1. solution-phase reaction HF + Si(SiH3)3(SiH2OH) → SiH2F(OH) + SiH(SiH3)3 (solvent: water), undissociated molecules at 1 mol/L in pure water, no explicit solvent: ωB97M-V/C-PCM//B3LYP-D4 (remark: checked against only a few measurements) Gibbs energy of reaction at 25 °C -139.7 kJ/mol
2. the aqueous reaction H2O + [GeF6]²⁻ → HF + [GeF5(OH)]²⁻, undissociated molecules at 1 mol/L in pure water, no explicit solvent: PBE0-D3(BJ)/SMD//B3LYP-D4 (remark: checked against only a few measurements; the continuum hydrates HF too weakly; continuum solvation is poor at so high a charge) Gibbs energy of reaction at 25 °C 54.1 kJ/mol
3. solution-phase reaction H2O + SiH(GeH3)3 → SiH(OH)(GeH3)2 + GeH4 (solvent: water), undissociated molecules at 1 mol/L in pure water, no explicit solvent: LC-ωPBE-D3(BJ)/SMD//B3LYP-D4 (remark: checked against only a few measurements) Gibbs energy of reaction at 25 °C -39.9 kJ/mol
4. reaction of Si(OH)3(OSi(OSiH3)3) with HF in water to yield SiF(OH)3 and Si(OH)(OSiH3)3, undissociated molecules at 1 mol/L in pure water, no explicit solvent: ωB97M-V/SMD//B3LYP-D4 (remark: checked against only a few measurements; the continuum hydrates HF too weakly) Gibbs energy of reaction at 25 °C -29.6 kJ/mol, electronic energy of reaction -10.3 kJ/mol
5. aqueous reaction H2O + H16OSi10 (SMILES O[SiH]1[SiH]2[SiH2][SiH]3[SiH2][SiH]([SiH2]2)[SiH2][SiH]1[SiH2]3) → H16O2Si10 (SMILES O[Si]1(O)[SiH]2[SiH2][SiH]3[SiH2][SiH]([SiH2]2)[SiH2][SiH]1[SiH2]3) + H2, undissociated molecules at 1 mol/L in pure water, no explicit solvent: DLPNO-CCSD(T)/CBS//B3LYP-D4 plus ωB97M-V/SMD solvation (remark: checked against only a few measurements) Gibbs energy of reaction at 25 °C -71.5 kJ/mol
6. the aqueous reaction H2O2 + SiH2(OH)(SiH2SiH3) → H2O + SiH2(OH)(OSiH2SiH3), undissociated molecules at 1 mol/L in pure water, no explicit solvent: DLPNO-CCSD(T)/CBS//B3LYP-D4 plus ωB97M-V/SMD solvation (remark: checked against only a few measurements) Gibbs energy of reaction at 25 °C -532.3 kJ/mol
7. the aqueous reaction H2O + SiH3(GeH3) → H2 + GeH2(OH)(SiH3), undissociated molecules at 1 mol/L in pure water, no explicit solvent: r2SCAN-D4/SMD//B3LYP-D4 (remark: checked against only a few measurements) Gibbs energy of reaction at 25 °C 2.9 kJ/mol
8. solution-phase reaction SiH2(NH2)(NHSiH3) + H2O → SiH2(OH)(NH2) + SiH3(NH2) (solvent: water), undissociated molecules at 1 mol/L in pure water, no explicit solvent: PBE0-D3(BJ)/SMD//B3LYP-D4 (remark: checked against only a few measurements) Gibbs energy of reaction at 25 °C -36.3 kJ/mol
9. the aqueous reaction H2O2 + Zr(OH)3(NHZrF3) → ZrF3(OOH) + Zr(OH)3(NH2), undissociated molecules at 1 mol/L in pure water, no explicit solvent: LC-ωPBE-D3(BJ)/SMD//B3LYP-D4 (remark: checked against only a few measurements) Gibbs energy of reaction at 25 °C -65.0 kJ/mol
10. the aqueous reaction CH3C(O)OOH + Ge(OH)3(GeH3) → CH3COOH + Ge(OH)3(OGeH3), undissociated molecules at 1 mol/L in pure water, no explicit solvent: PBE0-D3(BJ)/SMD//B3LYP-D4 (remark: checked against only a few measurements) Gibbs energy of reaction at 25 °C -349.6 kJ/mol
11. solution-phase reaction H3PO4 + GeH3(OH) → H2O + P(O)(OH)2(OGeH3) (solvent: water), undissociated molecules at 1 mol/L in pure water, no explicit solvent: r2SCAN-D4/SMD//B3LYP-D4 (remark: checked against only a few measurements) Gibbs energy of reaction at 25 °C -8.9 kJ/mol
12. the aqueous reaction H2O2 + SiH2(OH)(GeH3) → H2O + SiH2(OH)(OGeH3), undissociated molecules at 1 mol/L in pure water, no explicit solvent: LC-ωPBE-D3(BJ)/SMD//B3LYP-D4 (remark: checked against only a few measurements) Gibbs energy of reaction at 25 °C -454.2 kJ/mol
13. solution-phase reaction H2O2 + Ge(SiH3)3(SiH2OH) → H2O + Ge(SiH3)3(OSiH2OH) (solvent: water), undissociated molecules at 1 mol/L in pure water, no explicit solvent: ωB97M-V/C-PCM//B3LYP-D4 (remark: checked against only a few measurements) Gibbs energy of reaction at 25 °C -432.6 kJ/mol
14. reaction of Si(CH3)3(NHSi(NH2)3) with HF in water to form Si(CH3)3(NH2) and SiF(NH2)3, undissociated molecules at 1 mol/L in pure water, no explicit solvent: DLPNO-CCSD(T)/CBS//B3LYP-D4 plus ωB97M-V/SMD solvation (remark: checked against only a few measurements; the continuum hydrates HF too weakly) Gibbs energy of reaction at 25 °C -85.9 kJ/mol
15. solution-phase reaction H2O + Ge(OH)2(GeH3)2 → GeH4 + Ge(OH)3(GeH3) (solvent: water), undissociated molecules at 1 mol/L in pure water, no explicit solvent: r2SCAN-D4/SMD//B3LYP-D4 (remark: checked against only a few measurements) Gibbs energy of reaction at 25 °C -27.3 kJ/mol
16. solution-phase reaction HCl + SiH(SiH3)3 → SiHCl(SiH3)2 + SiH4 (solvent: water), undissociated molecules at 1 mol/L in pure water, no explicit solvent: r2SCAN-D4/SMD//B3LYP-D4 (remark: checked against only a few measurements) Gibbs energy of reaction at 25 °C -67.9 kJ/mol